Calculated properties

crystal, symmetry, method, density [g/cm³], energy above competing phases [meV/atom], cohesive energy [eV/atom]
LiCuP6O16, P1, r²SCAN+rVV10, 3.03, 52, 5.12